Pd1 Ti2 Zr1 (No. 123) / r²SCAN / CIELAB lightness L* 82 / CIE 1976 a* coordinate 0.00 / CIELAB b* (+ yellow, − blue) 6 / CIELAB chroma C* 6
Pd1 Sc6 Te2 (No. 189) / r²SCAN / CIELAB lightness L* 73 / CIE 1976 a* coordinate 8 / CIELAB b* (+ yellow, − blue) 6 / CIELAB chroma C* 10